First-principles data

PBE+D4 run on CsCl-type CsAu, uniaxial strain ε = +2.4% along [001] finished: energy relative to the unstrained cell = 1.244 meV/atom, uniaxial stress, positive in tension = 0.414 GPa
DFT-PBE run on tausonite (SrTiO3), biaxially strained by -3.6% in the (110) plane, cell otherwise fixed finished: energy relative to the unstrained cell = 46.23 meV/atom, mean in-plane stress, positive in tension = -17.92 GPa
MACE-MPA-0 (machine-learned potential) run on In3GaN4 in P63mc, +1% (10-10) biaxial strain finished: energy relative to the unstrained cell = 2.044 meV/atom, mean in-plane stress, positive in tension = 2.187 GPa
rigid-ion Morse (force field) run on BaSrZrSnO6 in F-43m, -2% (001) biaxial strain finished: energy relative to the unstrained cell = 13.64 meV/atom, mean in-plane stress, positive in tension = -8.087 GPa
PBE+D3(BJ) run on Cu7Zn in P2/m, +1.6% biaxial strain in the (001) plane (remark: doubtful: it includes the strain energy of another functional's geometry) finished: energy relative to the unstrained cell = 15.17 meV/atom
PET-OMAD-S (machine-learned potential) run on ZnTe in F-43m, uniaxial strain ε = +1.6% along [001] finished: energy relative to the unstrained cell = 1.010 meV/atom, uniaxial stress, positive in tension = 0.708 GPa
revPBE+D3(BJ) run on fluorite CaF2, [001] axis strained by +3%, remaining dimensions unchanged finished: energy relative to the unstrained cell = 5.805 meV/atom, uniaxial stress, positive in tension = 4.234 GPa
optB88-vdW run on 1T-HfSe2 in P-3m1, +4.5% shear strain between [11-20] and [0001] finished: energy relative to the unstrained cell = 1.687 meV/atom, shear stress = 0.472 GPa